Relaxed structures from a DFT study of the reaction SiH2Cl* → SiH2* + Cl* (decomposition of an adsorbed fragment; the group's Cl moves to a surface Si atom that is three or more bonds from its site, and its Si atom bonds to a surface Si atom that is two bonds from its site) at the two atoms of one dimer (Si-SiH2Cl and Ge-Cl) on otherwise clean Si(001)-2×1

They can include metastable forms and reference structures, such as a clean host or a free molecule. Learned potentials proposed many of the starting structures, and made any amorphous part.

A slab (Cl2GeH34Si112), relaxed in r2SCAN+rVV10 with the first 64 atoms held:
149
Lattice="15.3748 0 0 0 15.3748 0 0 0 25" pbc="T T F"
H 1.922 0.789 6
H 5.766 0.789 6
H 9.609 0.789 6
H 13.453 0.789 6
H 1.922 3.055 6
H 5.766 3.055 6
H 9.609 3.055 6
H 13.453 3.055 6
H 1.922 4.633 6
H 5.766 4.633 6
H 9.609 4.633 6
H 13.453 4.633 6
H 1.922 6.899 6
H 5.766 6.899 6
H 9.609 6.899 6
H 13.453 6.899 6
H 1.922 8.476 6
H 5.766 8.476 6
H 9.609 8.476 6
H 13.453 8.476 6
H 1.922 10.742 6
H 5.766 10.742 6
H 9.609 10.742 6
H 13.453 10.742 6
H 1.922 12.32 6
H 5.766 12.32 6
H 9.609 12.32 6
H 13.453 12.32 6
H 1.922 14.586 6
H 5.766 14.586 6
H 9.609 14.586 6
H 13.453 14.586 6
Si 1.922 1.922 6.968
Si 5.766 1.922 6.968
Si 9.609 1.922 6.968
Si 13.453 1.922 6.968
Si 1.922 5.766 6.968
Si 5.766 5.766 6.968
Si 9.609 5.766 6.968
Si 13.453 5.766 6.968
Si 1.922 9.609 6.968
Si 5.766 9.609 6.968
Si 9.609 9.609 6.968
Si 13.453 9.609 6.968
Si 1.922 13.453 6.968
Si 5.766 13.453 6.968
Si 9.609 13.453 6.968
Si 13.453 13.453 6.968
Si 0 1.922 8.327
Si 3.844 1.922 8.327
Si 7.687 1.922 8.327
Si 11.531 1.922 8.327
Si 0 5.766 8.327
Si 3.844 5.766 8.327
Si 7.687 5.766 8.327
Si 11.531 5.766 8.327
Si 0 9.609 8.327
Si 3.844 9.609 8.327
Si 7.687 9.609 8.327
Si 11.531 9.609 8.327
Si 0 13.453 8.327
Si 3.844 13.453 8.327
Si 7.687 13.453 8.327
Si 11.531 13.453 8.327
Si 15.318 -0.001 9.68
Si 3.889 3.848 9.688
Si 7.648 3.847 9.686
Si 11.541 3.849 9.708
Si 15.341 3.842 9.693
Si 3.876 7.679 9.678
Si 7.644 7.683 9.68
Si 11.582 7.675 9.658
Si 15.342 7.685 9.669
Si 3.882 11.537 9.669
Si 7.657 11.535 9.67
Si 11.589 11.547 9.672
Si 15.357 11.536 9.688
Si 3.877 15.373 9.699
Si 7.65 15.372 9.703
Si 11.546 15.366 9.701
Si 1.896 0.001 10.941
Si 1.913 7.687 10.938
Si 9.63 7.652 10.901
Si 9.626 11.565 10.911
Si 1.932 3.848 10.956
Si 9.574 3.871 10.999
Si 1.944 11.526 10.958
Si 9.596 15.35 11.002
Si 13.446 3.829 11.143
Si 5.776 3.852 11.147
Si 5.752 7.664 11.132
Si 13.46 7.683 11.104
Si 5.765 11.546 11.1
Si 13.472 11.559 11.131
Si 13.438 15.371 11.143
Si 5.767 15.371 11.169
Si 9.709 9.605 12.114
Si 1.916 1.918 12.275
Si 9.589 1.924 12.299
Si 1.945 5.779 12.271
Si 9.54 5.812 12.335
Si 1.98 9.594 12.275
Si 9.595 13.41 12.348
Si 1.918 13.457 12.276
Si 13.444 5.769 12.517
Si 5.744 9.621 12.462
Si 13.489 9.612 12.483
Si 5.764 1.934 12.562
Si 13.445 1.911 12.566
Si 5.773 5.76 12.584
Si 5.765 13.429 12.565
Si 13.442 13.463 12.575
Si 7.861 9.603 13.468
Si 11.465 9.66 13.676
Si 0.103 1.799 13.816
Si 11.414 1.814 13.824
Si 3.734 2.029 13.808
Si 7.779 2.031 13.837
Si 3.728 5.69 13.791
Si 0.087 5.804 13.769
Si 11.425 5.788 13.777
Si 0.113 9.579 13.755
Si 3.768 9.673 13.8
Si 3.736 13.342 13.808
Si 11.408 13.506 13.84
Si 0.105 13.574 13.818
Si 7.767 5.783 13.92
Si 7.755 13.32 13.898
Si 1.021 3.811 14.54
Si 1.042 11.567 14.538
Si 2.862 15.372 14.547
Si 10.491 3.816 14.565
Si 8.667 15.371 14.585
Si 0.808 7.694 14.949
Si 3.211 7.68 14.942
Ge 10.741 7.77 14.947
Si 10.825 11.51 14.925
Si 8.297 7.881 14.997
Si 8.447 11.297 14.996
Si 3.232 3.859 15.24
Si 3.257 11.51 15.243
Si 10.886 15.361 15.229
Si 0.637 -0.001 15.28
Si 8.288 3.872 15.262
H 6.15 9.703 16.433
Si 7.636 9.625 16.519
Cl 3.92 7.636 16.896
Cl 11.588 7.827 16.968
H 8.042 9.608 17.951

A slab (Cl2GeH34Si112), relaxed in r2SCAN+rVV10 with the first 64 atoms held:
149
Lattice="15.3748 0 0 0 15.3748 0 0 0 25" pbc="T T F"
H 1.922 0.789 6
H 5.766 0.789 6
H 9.609 0.789 6
H 13.453 0.789 6
H 1.922 3.055 6
H 5.766 3.055 6
H 9.609 3.055 6
H 13.453 3.055 6
H 1.922 4.633 6
H 5.766 4.633 6
H 9.609 4.633 6
H 13.453 4.633 6
H 1.922 6.899 6
H 5.766 6.899 6
H 9.609 6.899 6
H 13.453 6.899 6
H 1.922 8.476 6
H 5.766 8.476 6
H 9.609 8.476 6
H 13.453 8.476 6
H 1.922 10.742 6
H 5.766 10.742 6
H 9.609 10.742 6
H 13.453 10.742 6
H 1.922 12.32 6
H 5.766 12.32 6
H 9.609 12.32 6
H 13.453 12.32 6
H 1.922 14.586 6
H 5.766 14.586 6
H 9.609 14.586 6
H 13.453 14.586 6
Si 1.922 1.922 6.968
Si 5.766 1.922 6.968
Si 9.609 1.922 6.968
Si 13.453 1.922 6.968
Si 1.922 5.766 6.968
Si 5.766 5.766 6.968
Si 9.609 5.766 6.968
Si 13.453 5.766 6.968
Si 1.922 9.609 6.968
Si 5.766 9.609 6.968
Si 9.609 9.609 6.968
Si 13.453 9.609 6.968
Si 1.922 13.453 6.968
Si 5.766 13.453 6.968
Si 9.609 13.453 6.968
Si 13.453 13.453 6.968
Si 0 1.922 8.327
Si 3.844 1.922 8.327
Si 7.687 1.922 8.327
Si 11.531 1.922 8.327
Si 0 5.766 8.327
Si 3.844 5.766 8.327
Si 7.687 5.766 8.327
Si 11.531 5.766 8.327
Si 0 9.609 8.327
Si 3.844 9.609 8.327
Si 7.687 9.609 8.327
Si 11.531 9.609 8.327
Si 0 13.453 8.327
Si 3.844 13.453 8.327
Si 7.687 13.453 8.327
Si 11.531 13.453 8.327
Si 15.309 0.001 9.682
Si 3.905 3.846 9.688
Si 7.667 3.845 9.693
Si 15.347 3.843 9.689
Si 11.566 3.852 9.706
Si 3.858 7.681 9.678
Si 7.638 7.687 9.68
Si 11.575 7.674 9.668
Si 15.323 7.684 9.679
Si 3.898 11.539 9.67
Si 7.665 11.534 9.674
Si 11.606 11.542 9.667
Si 15.367 11.534 9.68
Si 3.867 15.372 9.695
Si 7.628 15.371 9.695
Si 11.528 15.368 9.703
Si 1.889 0.002 10.941
Si 1.945 3.844 10.94
Si 1.897 7.687 10.944
Si 9.615 7.656 10.91
Si 1.956 11.533 10.943
Si 9.646 11.559 10.901
Si 9.607 3.864 10.995
Si 9.563 15.348 10.995
Si 13.42 0.006 11.14
Si 5.737 7.673 11.12
Si 13.443 7.674 11.133
Si 13.49 11.539 11.126
Si 5.776 11.556 11.114
Si 5.793 3.846 11.154
Si 13.467 3.845 11.153
Si 5.747 15.365 11.166
Si 9.713 9.611 12.127
Si 1.915 1.923 12.268
Si 9.59 1.918 12.298
Si 1.911 5.764 12.27
Si 9.584 5.802 12.334
Si 1.943 9.611 12.27
Si 9.537 13.405 12.326
Si 1.915 13.456 12.269
Si 5.743 9.618 12.464
Si 13.509 9.61 12.511
Si 13.46 13.456 12.54
Si 5.76 1.923 12.565
Si 13.441 1.92 12.564
Si 5.757 5.774 12.566
Si 13.442 5.764 12.566
Si 5.773 13.438 12.586
Si 7.86 9.622 13.478
Si 11.471 9.645 13.693
Si 0.102 1.817 13.806
Si 7.78 1.821 13.835
Si 3.727 2.031 13.807
Si 11.41 2.021 13.829
Si 3.725 5.655 13.801
Si 11.399 5.678 13.812
Si 0.1 5.877 13.813
Si 0.129 9.501 13.801
Si 3.765 9.72 13.801
Si 3.728 13.344 13.803
Si 11.419 13.413 13.772
Si 0.104 13.562 13.81
Si 7.745 5.887 13.9
Si 7.774 13.433 13.919
Si 2.849 -0.001 14.543
Si 0.986 3.847 14.544
Si 2.863 7.694 14.53
Si 0.995 11.533 14.542
Si 10.482 0.015 14.564
Si 8.684 3.848 14.59
Ge 10.821 7.714 14.941
Si 8.379 7.923 15.011
Si 8.37 11.348 14.989
Si 10.767 11.489 14.959
Si 10.903 3.854 15.247
Si 0.625 0.003 15.266
Si 3.211 3.845 15.269
Si 0.643 7.693 15.266
Si 3.222 11.53 15.263
Si 8.276 15.35 15.259
H 6.172 9.639 16.486
Si 7.664 9.638 16.536
Cl 11.553 11.511 16.879
Cl 11.644 7.747 16.967
H 8.098 9.632 17.96
